Computed values

binary-encounter-Bethe (BEB) theory on Hartree-Fock orbitals with an ωB97M-V threshold gives gaseous Sn(OH)2 (name: dihydroxotin) (remark: this method missed its lab check) a peak electron-impact total ionization cross section (TICS) of 7.18 Å². r²SCAN+rVV10 gives (Mg, Mo) co-doped monoclinic ZrO2 (P21/c) with 3.12% Mg and 3.12% Mo on the cation sites (fully relaxed Zr30MgMoO64 supercell, one special quasi-random structure) an average bond length l_av of Zr of 2.139 Å. DD-r²SCAN gives tungsten on the hafnium site adjacent to an oxygen vacancy defect in baddeleyite-type HfO2 (oxygen site having 3 hafnium neighbours, mean distance 2.08 Å, excess of spin-up over spin-down worth 3 μB at charge -1 and 2 μB at charge -2) (remark: the spin is unsure; the carrier changes its orbital on the way; such barriers missed their lab check, and real ones can be far lower) an electron capture barrier from Marcus theory (initial charge state -1) of 0.00 eV. DD-PBE0 on HSE06 geometries predicts that magnesium on the aluminum site adjacent to zinc on the aluminum site in alpha-Al2O3 in R-3c (charge 0, spin 1, about C1 symmetry, nucleus: O with 2 Al at 1.84 to 1.93 Å, 1 Mg at 1.99 Å and 1 Zn at 2.24 Å, with the most spin) has an isotropic hyperfine parameter a for ¹⁷O of -21.5 MHz, an A_dip(¹⁷O) (A∥ = A_iso + 2A_dip) of -57.1 MHz, a ¹⁷O nuclear quadrupole coupling e²Qq/h of -13.6 MHz and a N↑ − N↓ in the atom's Voronoi cell of 0.721 electrons. HSE06 on r²SCAN geometries gives an O atom (bonded to 2 In and 1 Ga; 3.96 Å from the defect) at an O vacancy (charge 0; the missing O was bonded to 2 In and 1 Ga; nearest metals In at 1.7 Å, In at 1.9 Å, Ga at 2.0 Å, In at 3.6 Å and In at 3.8 Å) in non-crystalline In-Ga oxide of metal composition In:Ga = 2:1 (remark: such values missed their lab check; a learned potential made the glass) a C_Q (e²qQ/h) of ¹⁷O of 5.29 MHz. PBEsol on HSE06 geometries gives aluminum on the silicon site in zircon (ZrSiO4) (charge 0, spin 1/2, about Cs symmetry, nucleus: Si with 4 O at 1.62 to 1.64 Å, 3.98 Å from the atom with the most spin) (remark: a lower, rearranged state exists) a N↑ − N↓ in the atom's Voronoi cell of 0.000 electrons. rev-vdW-DF2 gives Si3H8 on Si-terminated NiSi2(111) with a preadsorbed CO density of 7.8 × 10¹⁴ cm⁻² (in-plane cell area 1.15 nm²) (remark: the surface itself rearranges; the layer rearranges into a lower form than its reference; an adsorbed state may be short-lived; the layer has a lower arrangement that the search missed; the layer is metastable) a net QTAIM charge on the adsorbate of 0.06 e, an adsorption-induced work function change of -0.17 eV and a maximum harmonic vibrational wavenumber of the adsorbate of 2184 1/cm. r²SCAN+rVV10 predicts that heavily Sn-doped γ-InSe (R3m), [Sn] = 5.3×10²⁰ cm⁻³ (3.12% of In sites) (bulk layered crystal, periodic array of neutral dopants, site beside 3 Se and 1 In (in its layer's upper half, along z), at the undoped r2SCAN+rVV10 lattice, site symmetry m) (remark: not checked against measurements; another form is close in energy, and other methods may prefer it) has an average distance from Sn to its nearest neighbors of 2.766 Å, a distance from Sn to its closest neighboring atom of 2.676 Å, a maximum nearest-neighbour distance of Sn of 2.963 Å, a displacement of the Sn atom from its ideal lattice site of 0.25 Å, a net magnetisation per impurity atom of 0.99 Bohr magnetons and a mean undoped-host bond length at the substitution site of 2.680 Å. r²SCAN + Kubo-Greenwood on PBEsol geometries gives randomly placed Si vacancies in cubic V3Si in Pm-3n (defect concentration 25% on the Si sublattice, 6.2 per 100 sites overall, FM starting configuration, frozen lattice, orientationally averaged) (remark: some moments ended antiparallel, which may not be the lowest order; many defects may have changed form on relaxing; this functional tends to overestimate metals' moments) a residual resistivity ρ_↑ of the spin channel parallel to the initial magnetic moments of 210 uOhm cm and a single-spin-channel residual resistivity ρ_0 (spin antiparallel to the initial magnetisation) of 210 uOhm cm. r²SCAN on HSE06 geometries predicts that carbon on the nitrogen site adjacent to a boron vacancy defect in h-BN in P63/mmc (at the measured lattice, charge -1, spin 1/2, about C1 symmetry, nucleus: N with 3 B at 1.44 to 1.47 Å, 2.79 Å from the atom with the most spin) (remark: a lower, rearranged state exists) has a quadrupolar coupling constant C_Q for nitrogen-14 of -0.59 MHz and a N↑ − N↓ in the atom's Voronoi cell of 0.031 electrons. r²SCAN gives near-interface Ge dangling bond (back bonds: 2 Ge, 1 O) in HfO2 on Ge(001) (0.4 Å into the Ge from interface 2, the lower (001) face of Ge against HfO2, total charge 0, reaction: Ge-H + HF → Ge-F + H2) (remark: one path at one site in one model; an end point may not be fully relaxed; may include a change elsewhere in the stack; not checked against measurements) a reaction energy from isolated reactants to isolated products of -0.14 eV. rev-vdW-DF2 gives the reaction SiH3Cl* → SiH3* + Cl* on Si-terminated NbSi2(10-12) precovered with 13.7 Si per nm² (1.53 nm² cell) (remark: the layer has a lower arrangement that the search missed) a length of the breaking Si-Cl bond in the transition state of 2.32 Å, an abs(ν_imag) at the TS, rigid slab of 205 1/cm, a Q_ads^TS (Bader, net) of -0.21 e and a ZPVE correction to the forward barrier height of -0.04 eV. r²SCAN gives a-In-W-O (In:W = 5:1) containing an H_i defect (q = -1, hydroxyl site: O coordinated by In (2.18 Å), In (2.20 Å), W (2.50 Å), next O 1.88 Å away from H) (remark: a learned potential made the glass; this method's wavenumbers just missed their lab check) a harmonic O–H stretch wavenumber of 3388 1/cm, an interatomic distance of the O–H bond of 0.982 Å and a net atomic charge of H from Bader analysis of 0.60 e. r²SCAN on HSE06 geometries predicts that chromium on the tin site in rutile SnO2 (charge 0, spin 1, about D2h symmetry, nucleus: Sn with 6 O at 2.05 to 2.08 Å, 3.16 Å from the atom with the most spin, mean of 2 alike) (remark: the isotropic part lacks core polarization) has an isotropic ¹¹⁹Sn hyperfine coupling constant A_iso of -245 MHz and an A_dip(¹¹⁹Sn) (A∥ = A_iso + 2A_dip) of -4.11 MHz. r²SCAN gives Mg on Ga's site near the interface of amorphous Al2O3 on amorphous InGaZnO4 (0.2 Å into the amorphous InGaZnO4 from interface 2, at a site bonded to 5 O) (remark: one site in one model; the glass itself may hold the carrier; involves a charge at which the stack's own anions bond to each other; the same calculation in HSE06 missed its lab check) a (+1/-1) charge transition level above the VBM of amorphous InGaZnO4 of 0.76 eV. r²SCAN predicts that a Zn atom (bonded to 4 O; 2.91 Å from the defect) at an O vacancy with one H 3.6 Å away (charge -1; as H on metal; the missing O was bonded to 1 Ga and 3 Zn; the metals nearest to the vacant site are Zn at 1.2 Å, Ga at 1.6 Å, Zn at 2.4 Å, Ga at 3.0 Å and Ga at 3.5 Å) in amorphous multicomponent oxide with In, Ga and Zn cations in a mole ratio of 1:3:2 (remark: not checked against measurements; a learned potential made the glass; metals trap two of the electrons, and in HSE06 such forms are almost never as stable as charge +1; without the cell's charged background, about 0.2 eV higher per unit of positive charge; with the core hole its sign may differ) has an initial-state ΔBE(Zn 1s) vs. the Zn mean in the defect-free film of 0.47 eV and an initial-state ΔBE(Zn 1s) vs. the same atom without the defect of 0.49 eV.